{"formula": "bare W(110)", "case": "surface W atom (bonded to 10 W, and to O of the adsorbate; 0.1 Å above the adsorbate-free surface's top heavy atom; one of 3 alike) beside intact adsorbed acetic acid, coverage 0.88 per nm²", "xc": "r²SCAN ΔSCF on r²SCAN+rVV10 geometries", "remark": "its lab check passed, but had no case like this; at best metastable, as a reacted form is lower", "W 4f7/2 BE (vs. EF, one-point calibration to experiment) [eV]": 31.39, "ΔBE(W 4f7/2) vs. the substrate peak [eV]": 0.00, "initial-state part of BE(W 4f7/2) − BE(substrate W 4f7/2) [eV]": 0.17, "core-hole screening contribution to the W 4f7/2 BE shift relative to the substrate signal [eV]": -0.17}